First-principles data

Formula, System, Theory, Remark, Result
amorphous InGaZnO4 with 6.9 OH per nm², "Cl atom (bonded to Ga of the surface; accepting an H bond from O) of reacted TaCl5 (split into Cl4Ta (on In and O) and Cl (on Ga)), coverage 0.86 per nm²", r²SCAN on r²SCAN+rVV10 geometries, "one small patch, and a learned potential made the glass; the surface is metastable, as it has a lower form; other products may be lower", "Bader charge of Cl (ground state) -0.68 e; Bader charge of Cl (with the core hole, counting its charge) 0.04 e; adsorbate's gain of Bader electrons with the core hole (which overstates the charge transfer) 0.20"
bare Ru(0001), "Cl atom (bonded to 3 Ru of the surface; one of 3 alike) of the adsorbed product of the step TiCl2* → TiCl* + Cl* (earlier: TiCl4 dissociates at its bond to Cl, then the fragment gives Cl to the face), coverage 0.99 per nm²", r²SCAN on r²SCAN+rVV10 geometries, the product may have lower forms, "Bader charge of Cl (ground state) -0.46 e; Bader charge of Cl (with the core hole, counting its charge) -0.02 e; adsorbate's gain of Bader electrons with the core hole (which overstates the charge transfer) 0.62; range of the initial-state Cl 2p3/2 shifts over the like atoms (highest less lowest) 0.22 eV"